Calculations on a (001)-oriented surface of Al₂V₅ (C2/m) (19.9 Å thin film) with r2SCAN-L yield a work function φ of 3.6 eV.
With HSE12, we obtain for HfRhZn₂ (Cmm2) a cell volume per atom of 16 Å^3/atom.
With PET-MAD-S 1.6 (machine-learned potential), we obtain for AlSb₄SnZr₁₀ (I422) a Hill-averaged shear modulus G_H of 52.00 GPa, a Young's modulus E in the Hill approximation of 133.6 GPa, a C11 of 190.7 GPa, a C12 of 77.40 GPa, a C13 of 59.79 GPa and a C33 of 163.0 GPa.
With LDA, we obtain for a (010) thin film of Bi₂InSbTe₆ (ca. 10 Å thick, in the ordered crystal's own setting, outermost Sb sites occupied by V) a work function φ of 4.5 eV.
With revTPSS, we obtain for Fe substituting for Mn in MnRu2Sb (Fm-3m) (1 in 8) a near-Fermi-level density of states (DOS, window half-width ≈ 0.4 eV) of 0.528 states/eV per atom, a spin polarization near the Fermi level of 83.66 %, a net magnetic moment of the simulation cell (spin only) of 33.06 Bohr magnetons and a largest atomic spin magnetic moment of 3.544 Bohr magnetons.
With r2SCAN+rVV10, we obtain for AgAlMo₅Ru (Pmm2) a near-Fermi-level density of states (DOS, window half-width ≈ 0.4 eV) of 0.583 states/eV per atom.
With GAM, we obtain for substitutional germanium on the aluminum site in AlHfRh₄Zn₂ (P4/mmm) (site fraction 1/4) a near-Fermi-level density of states (DOS, window half-width ≈ 0.4 eV) of 0.217 states/eV per atom.
With r2SCAN+rVV10, we obtain for a (010)-oriented surface of Ag₆Au₂Sb (Immm) (8.7 Å thin film) a surface energy per unit area of 1.2 J/m².
With r²SCAN, we obtain for a (110)-oriented surface of FeNi₄Pt₄ (I4/mmm) (11.1 Å thin film) an average nearest-neighbor distance of 2.494 angstrom, a slab thickness between the outermost nuclei of 9.074 angstrom and a shortest interatomic distance of 2.456 angstrom.
Calculations on Pt3AgZn2 (P4/mmm) with r²SCAN yield a near-Fermi-level density of states (DOS, window half-width ≈ 0.4 eV) of 0.278 states/eV per atom.
With OFR2, we obtain for Mg₃SSeSnTe₂ (Cm) (remark: doubtful: it includes the strain energy of another functional's geometry) a formation energy referenced to the Cm phases of Mg₃SnSSe₃ and Mg₃SnSTe₃ of 17.53 meV/atom.
With r²SCAN, we obtain for ordered Ba₀.₂Ca₀.₈Te₀.₄Se₀.₆ (Cm) a hole conductivity effective mass (directional harmonic mean) of 0.454 m0 and a formation energy referenced to the C2/m phases of BaCa₄Te₅ and BaCa₄Se₅ of 22.91 meV/atom.
With HSE, we obtain for a neutral vacant hafnium site in HfMgO₃ (R3̄) (40-atom supercell, elemental reference states) (remark: doubtful: it includes the strain energy of another functional's geometry) a formation energy E_f of 16.8 eV.
Calculations on a (112̄0)-oriented surface of ordered Ge₀.₅Si₂.₅C (P3m1) (8.4 Å thin film) with HSE yield a theoretical min. direct gap of 0.732 eV.
With r²SCAN, we obtain for a (001)-oriented surface of BNi₂Pd (Cmcm) (13.3 Å thin film) an average nearest-neighbor distance of 2.080 angstrom, a slab thickness between the outermost nuclei of 12.26 angstrom and a shortest interatomic distance of 1.992 angstrom.
With r²SCAN, we obtain for a neutral vacant iridium site (next to 4 Ir, 4 W and 4 Zn) in Ir₃W₂Zn (P4/mmm) (simulation box of 24 atoms) a near-Fermi-level density of states (DOS, window half-width ≈ 0.4 eV) of 0.477 states/eV per atom.
Calculations on a neutral O vacancy (next to 1 Ta) in FeTa2O6 (C2/m) (36-atom cell, from the pure elements) with r²SCAN (remark: doubtful: it includes the strain energy of another functional's geometry) yield a formation energy E_f of 6.6 eV.
Calculations on a (010)-oriented surface of Co₅GeMn₆ (Cmmm) (6.0 Å thin film) with PBEsol+DMFT yield a largest screened d-shell local moment in the paramagnetic phase of 3.605 Bohr magnetons and a largest instantaneous d-electron local moment of 3.744 Bohr magnetons.
With vdW-DF2, we obtain for neutral antisite ruthenium on the scandium sublattice in NbRhRuSc (F4̄3m) (simulation box of 32 atoms) a near-Fermi-level density of states (DOS, window half-width ≈ 0.4 eV) of 0.803 states/eV per atom.
Calculations on a (101̄0)-oriented surface of InRuZr₆ (R3̄) (7.0 Å thin film) with optB88-vdW (remark: doubtful: it includes the strain energy of another functional's geometry) yield a surface energy per unit area of 1.7 J/m².
With MS-B86bl, we obtain for the (101) surface of LuPb2 (I4/mmm) (10.9 Å film) (remark: doubtful: it includes the strain energy of another functional's geometry) a surface energy per unit area of 0.7 J/m².
With GGA-PBEsol, we obtain for a (110)-oriented surface of Fr₂Pd₃Te₄ (Fmmm) (6.0 Å thin film) a valence band maximum below the vacuum level of 3.3 eV.
With GGA-PBEsol, we obtain for a (100)-oriented surface of MoNb₈V₂ (C2/m) (15.1 Å thin film) a surface energy per unit area of 2.8 J/m².
With r²SCAN, we obtain for substitutional lanthanum on the strontium site in Pt₃SnSr₂ (R3̄m) (site fraction 1/8) a near-Fermi-level density of states (DOS, window half-width ≈ 0.4 eV) of 0.447 states/eV per atom.
Calculations on InPtZn (F4̄3m) with TM yield a near-Fermi-level density of states (DOS, window half-width ≈ 0.2 eV) of 0.403 states/eV per atom and a ⟨v_F⟩ of 10.24 10⁵ m/s.
With r²SCAN, we obtain for substitutional tin on the indium site in ordered In₀.₅Ga₀.₂₅Al₀.₂₅P (P4̄m2) (25% Sn substitution) a theoretical maximum bandgap in the neighbourhood of the Fermi energy of 1.448 eV and a theoretical highest occupied to lowest unoccupied eigenvalue gap of 0.000 eV. When undoped In0.5Ga0.25Al0.25P (alloy, F-43m) is measured, the band gap is 2.25 eV (disordered alloy, at direct-indirect crossover composition).
Calculations on a (001)-oriented surface of O₆Ta₂Zn (P4₂/mnm) (18.3 Å thin film) with GGA-PBEsol yield an E_vac − E_CBM of 4.7 eV.
With HSE12s, we obtain for a (100)-oriented surface of NbNi₂Pt₆ (C2/m) (16.5 Å thin film) a work function φ of 5.1 eV.
With GGA-PBEsol, we obtain for a (010)-oriented surface of ordered Sc₀.₈Ga₀.₂N (Immm) (4.5 Å thin film) a surface energy per unit area of 1.1 J/m².
With SCAN+rVV10, we obtain for a (101)-oriented surface of ClLi (P4₂/mnm) (10.1 Å thin film) a theoretical bandgap of 6.4 eV. As measured, bulk ClLi (Fm-3m) has a band gap of 9.5 eV (approximate, exciton absorption not clearly separated, optical absorption).
Calculations on the (101) surface of In2AlTe4 (I-42m) (11.3 Å film) with GGA-PBEsol yield an E_vac − E_CBM of 4.6 eV.
Calculations on a (100)-oriented surface of BiGaO₄ (Cmmm) (9.9 Å thin film) with r²SCAN yield a surface energy per unit area of 1.6 J/m².